DFT results

compound; space group; case; method; remark; result
(001) monoclinic Bi2Si2O7 surface; C2/m; outermost layer a half-occupied layer of Bi, subsurface 3 O; r2SCAN; -; outward shift δz of outer Bi atoms with respect to mid-slab -0.28 Å
(101) tetragonal ZrCr2 surface; I4_1/amd; outermost layer a half-occupied layer of Cr, subsurface Zr; r2SCAN; -; specific surface energy 2.2 J m⁻²
monoclinic Sr6Y2Ga4O15; C2; Zr dopant on an Y site, in the growth that favours it most; r²SCAN with HSE06 band edges; further charges may be stable; formation energy with the Fermi level at midgap -0.38 eV
beta-Si3N4; -; Ga dopant on a Si site; r²SCAN with HSE06 band edges; further charges may be stable; PL FWHM (300 K, electron capture, initial charge 0) 0.60 eV
(110) tetragonal Sr2MnTe2F2 surface; P-4m2; outermost layer Sr2Te2, subsurface MnF2, from the bulk band edges; HSE06; -; VBM depth below vacuum 5.1 eV
baddeleyite-type HfO2; -; complex formed by an Al dopant on a Hf site and a Sr dopant on a Hf site; r2SCAN; "the host may rearrange around Al_Hf–Sr_Hf(0); the host may rearrange around Sr_Hf(0)"; binding energy (> 0 is attractive) for Al_Hf[0] + Sr_Hf[0] → (Al_Hf-Sr_Hf)[0] 1.63 eV
tetragonal CrCoRh6; P4/mmm; Co–Cr antisite pair, charge: 0; r2SCAN; -; energy required to interchange two atoms on nearby lattice sites 0.30 eV
(101) orthorhombic SrNdCuS3 surface; Pnma; outermost layer Cu, subsurface S and S, from the bulk band edges; HSE06; 4f levels left out; VBM depth below vacuum 6.3 eV